Calculated properties

* indium zinc oxide (amorphous, 5 In per 1 Zn), In atom (bonded to 5 O at 2.06 to 2.30 Å) (the higher in coupling of 2 such), defect-free, melt-quenched sample 5: r²SCAN with semicore states (remark: such values missed their lab check, which had only other elements; a learned potential made the glass) quadrupole coupling C_Q of ¹¹⁵In 233 MHz
* indium gallium oxide (amorphous, 2 In per 1 Ga), In atom (bonded to 6 O at 2.10 to 2.46 Å), defect-free, melt-quenched sample 6: LAK on r²SCAN geometries (remark: such values missed their lab check, which had only other elements; a learned potential made the glass) quadrupole coupling C_Q of ¹¹⁵In 243 MHz
* indium zinc oxide (amorphous, 2 In per 1 Zn), In atom (bonded to 5 O at 2.02 to 2.64 Å), defect-free, melt-quenched sample 3: r²SCAN with semicore states (remark: such values missed their lab check, which had only other elements; a learned potential made the glass) quadrupole coupling C_Q of ¹¹⁵In 435 MHz